Simulation summary

densified non-crystalline SiO2, one HCl molecule, at one cell's bottleneck, in a ring of 10 Si and 10 O atoms, centred 2.08 Å from the nearest atom of the undisturbed glass, closest contact H to O 1.97 Å
functional: transition-state theory on r2SCAN+rVV10
remark: not checked against measurements; the glass is a bond-switching model; for the intact gas, which may also react with the glass; uncertain by an order of magnitude or more; a real film may be far more permeable
log₁₀[P/(mol m⁻¹ s⁻¹ Pa⁻¹)] (that cell, dilute gas, 25 °C): -44.6
log₁₀[P/(mol m⁻¹ s⁻¹ Pa⁻¹)] (that cell, dilute gas, 200 °C): -33.9
log₁₀[P/(mol m⁻¹ s⁻¹ Pa⁻¹)] (that cell, dilute gas, 400 °C): -28.4
log₁₀[P/(mol m⁻¹ s⁻¹ Pa⁻¹)] (that cell, dilute gas, 900 °C): -22.7